DFT results

Crystal; Symmetry; Functional; Remark; Result
CTe2; Pbcn; PBEsol+D3; doubtful; hole mass (harmonic mean over directions) 0.521 m_e
PbCs2F2Cl4; I4/mmm, no. 139; GGA-PBEsol; doubtful; hole mass (harmonic mean over directions) 1.346 m_e
InZnPS; R3m, no. 160; r2SCAN meta-GGA; -; "hole mass (harmonic mean over directions) 0.251 m_e; shear modulus (Hill average) 32.77 GPa; Young's modulus (Hill average) 84.95 GPa; elastic constant C11 119.7 GPa; elastic constant C12 46.63 GPa"
Co8P8Te5Se3; P1, no. 1; r2SCAN meta-GGA; doubtful: the cell isn't fully relaxed; hole mass (harmonic mean over directions) 0.487 m_e